Simulation summary

Task: estimate the ωB97M-V/SMD//B3LYP-D4 result for the silicon nitride wet-etch step in which water, aided by H3PO4, cleaves the Si–N bond of Si(OH)2-NH in the ring cluster model Si(OH)2NH(SiH2NH)2 in aqueous solution (3 further explicit waters, etchant at 1 mol/L, associative path) (remark: this method missed its lab check).
Answer: electronic energy of the reactant complex relative to the separated reactants -62.3 kJ/mol, electronic energy of the first transition state relative to the separated reactants (Si-O forms) -28.5 kJ/mol, electronic energy of the first intermediate relative to the separated reactants (adduct) -54.9 kJ/mol, electronic energy of the second transition state relative to the separated reactants (H transfer) -50.2 kJ/mol, electronic energy of the second intermediate relative to the separated reactants (adduct) -56.1 kJ/mol and electronic energy of the third transition state relative to the separated reactants (H transfer) -38.7 kJ/mol

Task: estimate the ωB97M-V//ωB97X-D3(BJ) result for the gas-phase dissociative electron attachment e⁻ + BMe2Et → BMeEt⁻ + CH3 (remark: not checked against measurements).
Answer: thermochemical threshold energy at 0 K 4.31 eV

Q: What does HSE06+D3(BJ)//r2SCAN+rVV10 give for Co 4-mer on Si(111) with a complete CH3 termination of one CH3 on every top Si atom (lowest form found, unreacted with the surface) (remark: the same calculation in r2SCAN+rVV10 missed its lab check; an atom lies within the surface; may include a change of the surface itself; includes the cost of raising sunken adatoms to the surface; rests on an intact structure that is metastable against reacting with the surface; the program warned about an electronic state)?
A: The binding energy per atom against isolated adatoms (positive if bound) is -0.14 eV.

Task: estimate the transition-state theory on rev-vdW-DF2//r2SCAN+rVV10 result for the reaction Ru(acac)2(CO)2 → Ru(acac)2(CO)* + CO (Ru(acac)2(CO)2 = bis(acetylacetonato)dicarbonylruthenium) at a full inhibitor layer of bis(dimethylamino)dimethylsilane (bound by SiMe2(NMe2)2 + H* → SiC4H12N* + C2H7N; 2.1 per nm²) on non-crystalline SiO2 with 4.1 surface OH groups per square nanometer (1.45 nm² cell, gas at 10 Pa) (remark: not checked against measurements; one patch of a glass that a learned potential made; the slab has a lower form; with estimated vibrations).
Answer: log10 of the net rate per site in s⁻¹, ignoring competing reactions (150 °C) -25.2, log10 of the net rate per site in s⁻¹, ignoring competing reactions (250 °C) -21.1 and log10 of the net rate per site in s⁻¹, ignoring competing reactions (350 °C) -18.3

Q: What does r2SCAN ΔSCF on r2SCAN+rVV10 geometries give for a surface O atom (bonded to Hf, and to Hf of the adsorbate; level with the adsorbate-free surface's top heavy atom) beside the adsorbed product of the step O-H* + O-Hf(OMe)3* → (O)2Hf(OMe)2* + MeOH (earlier: Hf(OMe)4 monomer binds at O-H and loses OMe as MeOH) on hydroxyl-covered monoclinic HfO2(-111) with OH densities of 2.3 nm⁻² (terminal) and 2.3 nm⁻² (bridging) (coverage 0.76 per nm²) (remark: its lab check passed, but had no case like this; the product may have lower forms)?
A: The core-level O 1s binding energy (from the vacuum level of the adsorbate-free surface, calibrated to one measured line) is 534.54 eV, the core-level O 1s binding-energy shift (relative to the substrate's own line) is -0.67 eV, the initial-state part of the O 1s shift (relative to the substrate's own line) is -0.78 eV and the final-state (screening) part of the O 1s shift (relative to the substrate's own line) is 0.11 eV.

Q: What does r2SCAN meta-GGA give for a Ga atom (bonded to 4 O; 3.76 Å from the defect) at an O vacancy holding one H (charge +1; as H on metal; the missing O was bonded to 2 In and 2 Ga; nearest metals In at 2.2 Å, Ga at 2.4 Å, Ga at 2.4 Å, In at 2.8 Å and Ga at 3.4 Å) in a-InGaO (In:Ga = 1:1) (remark: such values missed their lab check; a learned potential made the glass; the sign means little, as η is near 1)?
A: The quadrupole coupling C_Q of ⁷¹Ga is 26.7 MHz and the field-gradient asymmetry η is 0.91.

Task: estimate the ωB97M-V/SMD//B3LYP-D4 result for the aqueous cleavage of the Ti-O bond of Ti(OH)3-OTi(OH)3 (a cluster model of TiO2) by NH2OH (by its O) (3 further explicit waters, etchant at 1 mol/L, direct path with no adduct) (remark: this method missed its lab check; rough, as its top isn't a saddle; a lower path may exist; the metal has fewer neighbors than in many solids, so may react far more easily than its film; the metal may hold too few waters; ωB97M-V's barriers on metals are below measured ones; forms with a further bridge, which can be much lower, were left out).
Answer: Gibbs energy barrier at 25 °C (largest rise from the reactants or any minimum reached first, even off the path) 41.9 kJ/mol and log10 of the Eyring rate per bond in s⁻¹ (25 °C, 1 mol/L of etchant) 5.5

Q: What does r2SCAN+rVV10 give for the reaction Ru(EtCp)2 → C14H17Ru* + H* (by C-H scission; Ru(EtCp)2 = bis(ethylcyclopentadienyl)ruthenium) at a full inhibitor layer of butanal (bound by butanal → C4H7O* + ½ H2; 3.8 per nm²) on clean Ru(0001) (1.57 nm² cell) (remark: the inhibitors move aside, over an unknown barrier)?
A: The reacting C-H distance at the transition state is 1.74 Å, the reacting H-Ru distance at the transition state is 1.66 Å and the reacting C-Ru distance at the transition state is 2.29 Å.

Q: What does PBE0-D3(BJ) give for gaseous MoOF4?
A: The dipole moment is 0.14 D, the HOMO energy is -11.95 eV, the calculated HOMO-LUMO gap is 6.98 eV, the zero-point energy is 34.2 kJ/mol, the standard entropy at 298 K is 335 J/(mol K) and the harmonic wavenumber of the strongest infrared band is 730 cm-1.

Task: estimate the r2SCAN+rVV10 result for antipolar orthorhombic (Pbca) Hf0.5Zr0.5O2 with Ce on 18.8% of the cation sites (stress-free, one quasi-random Hf13Zr13Ce6O64 cell).
Answer: mean Bader charge of Ce 2.41 e, mean Bader charge of Hf 2.73 e, mean Bader charge of Zr 2.69 e and mean Bader charge of O -1.33 e

Q: What does optB88-vdW//rev-vdW-DF2 give for nitrogen adatom layer on the NiAl(110) surface exposing both aluminum and nickel (0.94 nm² cell) (remark: not checked against measurements; the surface itself rearranges; at best metastable in rev-vdW-DF2)?
A: The mean formation energy per adsorbate (12.8 per nm², against N2(g)) is -0.14 eV and the mean formation energy per adsorbate (13.8 per nm², against N2(g)) is -0.06 eV.

Q: What does rev-vdW-DF2 give for an adlayer of atomic N on Rh(211) (1.07 nm² cell) (remark: the surface itself rearranges; may be far too high, as forms that rebuild the surface were set aside)?
A: The work function (15.0 per nm²) is 5.98 eV and the mean Bader charge per adsorbate (15.0 per nm²) is -0.69 e.

Task: estimate the HSE06 ΔSCF on r2SCAN+rVV10 geometries result for a C atom (in C2H3O2; bonded to 3 H and C) of reacted acetic acid (split into C2H3O2 (on La) and H (on O)) on clean (0001) surface of hexagonal La2O3 (coverage 0.83 per nm²) (remark: its lab check passed, but had no case like this; other products may be lower; a little less sure, as it converged slowly).
Answer: core-level C 1s binding energy (from the vacuum level of the adsorbate-free surface, calibrated to one measured line) 290.24 eV

Task: estimate the transition-state theory on optB88-vdW//r2SCAN+rVV10 result for tricarbonyl(trimethylenemethane)ruthenium adsorbed on bare TiN(100) (1.16 nm² cell, gas at 10 Pa) (remark: not checked against measurements).
Answer: log10 of the equilibrium fractional coverage by the intact molecule, ignoring reactions (250 °C) -3.6

Q: What does PBEsol at r2SCAN's lattice give for a Ga monovacancy next to F replacing N in gallium nitride (charge 0, C1 but nearly Cs symmetry)?
A: The mean distance from F to 3 Ga neighbours (for the defect's F) is 2.089 Å.

Q: What does HSE06 hybrid DFT give for a Ga monovacancy next to F replacing O in monoclinic gallium oxide (charge 0, spin 1, on the Ga site with 4 O at a mean 1.84 Å and the O site with 3 Ga at a mean 1.91 Å, about C1 symmetry, nucleus: O with 2 Ga at 1.98 Å, with the most spin)?
A: The principal ¹⁷O hyperfine value (smallest in size) is 44.6 MHz, the principal ¹⁷O hyperfine value (middle in size) is 45.8 MHz, the principal ¹⁷O hyperfine value (largest in size) is -158 MHz and the core-polarization part of the isotropic ¹⁷O hyperfine coupling is 58.2 MHz.

Task: estimate the r2SCAN+rVV10 result for tricarbonyl(trimethylenemethane)ruthenium adsorbed on a full inhibitor layer of acetylacetone (enol) (bound by Hacac → C5H7O2* + ½ H2; 2.7 per nm²) on bare W(110) (1.48 nm² cell) (remark: not checked against measurements).
Answer: molecular adsorption energy (negative if bound) -0.49 eV

Task: estimate the ωB97M-V//ωB97X-D3(BJ) result for gaseous BEtCl2 (name: dichloro(ethyl)borane) (remark: the ion is at best metastable).
Answer: B 2p share of the extra electron's orbital in the relaxed anion 54 %, Cl 3p share of the extra electron's orbital in the relaxed anion 18 %, B 2s share of the extra electron's orbital in the relaxed anion 12 %, share of the extra electron's orbital in the relaxed anion that lies outside the free atoms' occupied shells 10 % and root-mean-square radius of the extra electron's orbital in the relaxed anion 1.9 Å

Q: What does LAK on r2SCAN geometries give for an O atom (bonded to 2 In, 1 Ga and 1 Zn; 2.75 Å from the defect) at interstitial H (charge +1; as a hydroxyl; nearest metals Ga at 2.7 Å, In at 2.8 Å, In at 2.8 Å, In at 2.8 Å and Zn at 2.9 Å) in amorphous In-Ga-Zn-O (In:Ga:Zn = 3:1:2) (remark: such values missed their lab check; a learned potential made the glass; includes a lasting rearrangement of the glass)?
A: The quadrupole coupling C_Q of ¹⁷O is 2.91 MHz.

Task: estimate the PBEsol on r2SCAN geometries result for an extra In atom in amorphous Si2N2O (mean over cells' lowest sites) (remark: not checked against measurements; a learned potential made the glass; charge or spin leaves the guest in some cells; the guest binds to a flaw of the glass in some cells).
Answer: transition level above valence band (+1/0) 2.18 eV

Task: estimate the r2SCAN + Landauer transport result for the asymmetric 52.2° grain boundary (5 -11 3)/(-5 -9 7) (Σ31) in CsCl-type RhAl (remark: this method missed its lab check on pure metals' clean boundaries; may depend on the cell's size; a form of nearly equal energy has another resistance; may not be converged).
Answer: specific resistance 4.83 fΩ m², mean electron reflection probability (incident from the (5 -11 3) grain) 67.8 %, mean electron reflection probability (incident from the (-5 -9 7) grain) 66.8 % and Landauer conductance per area 0.1393 ×10¹⁵ S/m²

Task: estimate the r2SCAN meta-GGA result for an O atom (bonded to 1 Ga and 2 Zn; 3.59 Å from the defect) at interstitial H (charge -1; as a hydroxyl; nearest metals Ga at 2.4 Å, Zn at 2.5 Å, Zn at 2.5 Å, Zn at 2.6 Å and Zn at 3.0 Å) in amorphous Ga-Zn oxide (Ga:Zn = 1:5) (remark: not checked against measurements; a learned potential made the glass; it may ionize in a larger cell; metals trap two of the electrons, and in HSE06 such forms are almost never as stable as charge +1; includes a lasting rearrangement of the glass; without the cell's charged background, about 0.2 eV higher per unit of positive charge; with the core hole its sign may differ).
Answer: initial-state O 1s binding-energy shift (relative to its element's mean in the defect-free film) -0.34 eV and initial-state O 1s binding-energy shift (relative to the same atom without the defect) -0.23 eV

Q: What does r2SCAN + Boltzmann transport with a constant relaxation time give for SiSn3Zr5 (P63/mcm) (r2SCAN structure) (remark: this method missed its lab check on Hall coefficients for a constant mean free path; so anisotropic that a polycrystal's value can lie far from the mean)?
A: The ordinary weak-field Hall coefficient at 295 K (negative if electron-like) (field along a) is -2.91 ×10⁻¹⁰ m³/C, the ordinary weak-field Hall coefficient at 295 K (negative if electron-like) (field along c) is -2.12 ×10⁻¹⁰ m³/C and the ordinary weak-field Hall coefficient at 295 K (negative if electron-like) (averaged over directions) is -2.65 ×10⁻¹⁰ m³/C.

Task: estimate the r2SCAN meta-GGA result for one F atom replacing one O atom in amorphous In-Ga oxide (In:Ga atomic ratio 3:1) (charge -1, as a fluoride ion, with two electrons trapped near it, with F bonded to Ga at 1.84 Å, In at 2.43 Å, In at 2.54 Å) (remark: a learned potential made the glass; in a larger cell the conduction band may take its electrons).
Answer: highest harmonic wavenumber of the defect's atoms, with the host held 504 cm-1 and Bader charge of that F -0.81 e